DFT results

Bis(ethylcyclopentadienyl)ruthenium adsorbed on a full inhibitor layer of benzotriazole (bound by benzotriazole + OH* → C6H4N3* + H2O; 2.1 per nm²) on amorphous SiO2 surface bearing 4.1 OH groups per nm² (1.45 nm² cell) was studied in HSE06-D3(BJ)//r²SCAN+rVV10 (remark: not checked against measurements; one patch of a glass that a learned potential made; the slab has a lower form), where its molecular ΔE_ads (negative for binding) equals -1.11 eV.